DFT results

According to DFT (LDA), a two-dimensional (2D) nanosheet of CuAlPBr [#160] (4-layer) (remark: doubtful) has a work function Φ of 4.55 eV. According to DFT-PBE, a (001)-oriented surface of CuAl$_{4}$ [#12] (film thickness 5.9 Å) has a work function Φ of 4.39 eV. According to DFT-PBEsol, a (100)-oriented surface of SrPd$_{2}$As$_{2}$ [#139] (film thickness 6.5 Å) has a work function Φ of 3.91 eV. According to DFT-PBEsol, the (010) surface of Nb2AsP [Imm2] (5.1 Å film) has a work function Φ of 4.46 eV. At the DFT-PBEsol level, the (10-10) surface of delta-AuSn [P63/mmc] (7.5 Å film) shows a work function Φ of 4.24 eV. According to WC, a (110)-oriented surface of NbP [#109] (film thickness 8.2 Å) has a work function Φ of 3.99 eV. According to DFT-PBEsol, the (010) surface of SnSi3CGe3 [Cm] (7.7 Å film) has a work function Φ of 4.66 eV. According to DFT-r2SCAN, the (10-10) surface of TaNb5N6 [P-62m] (13.3 Å film) has a work function Φ of 4.12 eV. At the DFT-PBEsol level, the (010) surface of WMoO5 [Amm2] (9.3 Å film) shows a work function Φ of 4.00 eV. At the DFT (LDA) level, a two-dimensional (2D) nanosheet of TiVSe$_{2}$Te$_{2}$ [#6] (1L) (remark: doubtful) shows a work function Φ of 4.81 eV. According to DFT-PBE, a (100)-oriented surface of TaNbCTe [#44] (film thickness 9.6 Å) has a work function Φ of 4.25 eV. As measured, NiSi (Pnma) has a work function of 4.82 eV. According to DFT-PBEsol, the (001) surface of NiSi [Pmmn] (9.4 Å film) has a work function Φ of 4.60 eV.